First-principles data

formula  symmetry  theory  remark  mh* (harmonic average over directions) [m_e]
Ba3Pb5O8  I4mm  r²SCAN+D3(BJ)  doubtful  1.884
Ba3SrSn2O8  Cm, No. 8  LDA  doubtful  2.124
KTlCdSnTe4  I222, No. 23  vdW-DF3-opt2  -  0.624
CaCdC4N4S4  C2  GLLB-SC  doubtful  4.264